DFT results

| Compound | Space group | Case | Functional | Remark | Franck–Condon energy E<sub>FC</sub> in final charge state -2, from the ground-state geometry of initial charge state -1 [eV] |
|---|---|---|---|---|---|
| zinc-blende Si<sub>0.5</sub>Ge<sub>0.5</sub> | F-43m | v<sub>Ge</sub>-Sb<sub>Si</sub> associate, an ordered alloy, net spin 0 μB at charge -1 and 1 μB at charge -2 | DFT (r2SCAN) | it has rearranged away from the named sites; the same atoms are lower as another defect; such values missed their lab check | 0.22 |